Calculated properties

Formula; Space group; Case; Method; Remark; Result
In5P2Sb3; I-4m2; -; MACE-MPA-0 (machine-learned potential); -; E_f -0.13 eV atom⁻¹
trigonal RaCd2Sb2; P-3m1; -; PET-MAD-S 1.6 (machine-learned potential); -; average volume per atom 34.2 Å3/atom
orthorhombic TiMoC; Pmn21; -; PET-OMAD-S (machine-learned potential); -; min. optical phonon freq. at Γ (imag. as negative) 151.2 1/cm
orthorhombic TiTa3; Immm; at 8 GPa; r2SCAN; without LO-TO splitting; maximum zone-center phonon frequency (no LO-TO splitting) 236 1/cm
trigonal Zn6S3Se2Te; P3m1; (0001) in-plane biaxial strain of -0.75%; HSE06; -; min. optical phonon freq. at Γ (imag. as negative) 32.49 1/cm
InAl3P3Bi; P3m1; at 4.5 GPa; HSE06; without LO-TO splitting; maximum zone-center phonon frequency (no LO-TO splitting) 479 1/cm
zinc-blende BeS; F-43m; -; MS-PBEl; -; average volume per atom 14.6 Å3/atom
Ga3AlAs3Sb; R3m; -; TASK; -; computed bandgap energy 0.74 eV